| Crystal | Symmetry | Case | Theory | Remark | Result |
|---|---|---|---|---|---|
| Al3Hf | I4/mmm | free-standing 0.66 nm thick (001) film, D022 structure, 3 atomic layers, both faces Al-terminated, 300 K, current along [010], by projection on atomic spheres | r²SCAN | - | share of the ballistic conductance (layer 1 from the top, Al) 24.8 %; share of the ballistic conductance (layer 2 from the top, Al/Hf) 50.3 % |
| OsAl | Pm-3m | unsupported nanowire of diameter 1.17 nm with its axis along [100], made, periodic Al12Os12 cell of 24 atoms, current parallel to the wire at 300 K, weighted by atomic-sphere projections | r²SCAN | magnetic here, unlike the bulk, perhaps spuriously; functionals differ widely on its moments | share of the ballistic conductance (on the undercoordinated atoms) 67.0 % |
| niobium disilicide | P6222 | suspended (10-11)-oriented film, 1.13 nm in thickness,, 29 atomic planes thick, silicon outermost on each side, initially 0.67 Å from the silicon plane beneath, conduction along [1-210] at 300 K, decomposed by atomic-sphere weights | r²SCAN | partly reconstructed from the ideal cut | share of the ballistic conductance (layer 7 from the top, Nb) 6.7 %; share of the ballistic conductance (layer 8 from the top, Si) 0.5 %; share of the ballistic conductance (layer 9 from the top, Si) 0.6 %; share of the ballistic conductance (layer 10 from the top, Si) 0.7 %; share of the ballistic conductance (layer 11 from the top, Si) 0.6 %; share of the ballistic conductance (layer 12 from the top, Si) 0.5 % |